Computed values

Formula; Method; Energy relative to the starting structure [eV]
Si: the Si(001) surface with 2 Sn and 2 H added, structure 6077a4; r2SCAN meta-GGA; -0.69